First-principles data

A surface Si atom (bonded to H and 2 Si, and to P of the adsorbate; 1.5 Å below the adsorbate-free surface's top heavy atom) beside reacted PCl3 (split into Cl2P (on Si) and Cl (on Si)) on Si(100)-2×1 surface saturated with H–Si–Si–OH dimers, all oriented the same way within a row (adsorption density 0.85 nm⁻²) was studied in r²SCAN+rVV10 (remark: the surface is metastable, as it has a lower form; other products may be lower), where its silicon–hydrogen bond length equals 1.50 Å, its smallest bond length d(Si–Si) equals 2.35 Å, its largest bond length d(Si–Si) equals 2.36 Å and its silicon–phosphorus bond distance to the adsorbate equals 2.32 Å.